Computed values

Compound & Space group & Case & Functional & Result \\
\hline
Al₃N₂P & P3m1 & - & DFT-PBE & (ρλ)_ab 40.21 10⁻¹⁶ Ω m²; ρ_0λ along c 67.59 10⁻¹⁶ Ω m²; Poisson's ratio (Hill) 0.290; empirically estimated Vickers hardness 9.170 GPa; longitudinal acoustic velocity (polycrystalline average) 8.453 km/s; polycrystalline transverse sound velocity 4.596 km/s \\
potarite (HgPd) & - & - & DFT-PBEsol & (ρλ)_ab 14.94 10⁻¹⁶ Ω m²; ρ_0λ along c 9.077 10⁻¹⁶ Ω m² \\
AuCuSnBi & P3m1 & - & DFT-PBE & (ρλ)_ab 9.318 10⁻¹⁶ Ω m²; ρ_0λ along c 13.12 10⁻¹⁶ Ω m² \\
WIrCoAl & P4mm & on the lattice of TiIrCoAl & DFT-PBEsol & (ρλ)_ab 7.265 10⁻¹⁶ Ω m²; ρ_0λ along c 23.76 10⁻¹⁶ Ω m² \\